First-principles data

Calculations on In2Al5GaN2As6 [Cm] with PBE+D2 (remark: doubtful: it includes the strain energy of another functional's geometry) yield a ΔE_mix vs. Pmm2 InGa3NAs3 and Pmm2 InAl3NAs3 of 9.699 meV/atom.